Computed values

Compound  Symmetry  Case  Method  Result  observed
CeAgZnAs2  P3m1  Al substituting for Zn, 1 in 6  GGA-PBE  lattice parameter a 4.334 Å; c 6.916 Å; mean distance between the dopant and its 4 nearest neighbours 2.588 Å; ΔV$_{atom}$/V$_{atom}$ 0.454 %  -
δ′-dititanium nitride  -  -  GGA-PBEsol  lattice parameter a 4.107 Å; c 8.774 Å  a = 4.144, c = 8.787 Å (δ')
BaSi$_6$N$_8$  Imm2  C dopant on a N site (site 1 of 3), 6.25% C doping  r²SCAN  lattice parameter a 7.972 Å; b-axis length 9.357 Å; c 4.874 Å; mean distance between the dopant and its 3 nearest neighbours 1.816 Å; ΔV$_{atom}$/V$_{atom}$ 1.212 %  -
Mg$_3$STe$_2$  P3m1  Cl dopant on a Te site (site 1 of 2), on 1 of 8 sublattice sites  GGA-PBEsol  lattice parameter a 4.323 Å; c 10.75 Å; mean distance between the dopant and its 4 nearest neighbours 2.674 Å; ΔV$_{atom}$/V$_{atom}$ -1.524 %  -